Simulation summary

baddeleyite (O2Zr), F_i-Nb_Zr pair, charge -1, spin 1/2, about C1 symmetry, nucleus: O with 1 Nb at 1.99 Å and 2 Zr at 2.07 to 2.08 Å, 1.99 Å from the atom with the most spin
functional: r²SCAN on HSE06 geometries
quadrupole coupling eQVzz/h of ¹⁷O: 2.18 MHz
net spin on the atom (in its Voronoi cell): 0.034 electrons

ordered Hf0.5Zr0.5O2 [#7], N_O-Al_Hf pair, polar orthorhombic phase, Hf and Zr in alternate (001) planes, charge -1, spin 1/2, on the O site with 2 Hf and 1 Zr at a mean 2.11 Å, about C1 symmetry, nucleus: O with 1 Al at 1.99 Å, 1 Hf at 2.01 Å and 1 Zr at 2.14 Å, 2.64 Å from the atom with the most spin
functional: PBEsol on HSE06 geometries
remark: this charge is never the stable one; the sign means little, as η is near 1
quadrupole coupling eQVzz/h of ¹⁷O: -1.34 MHz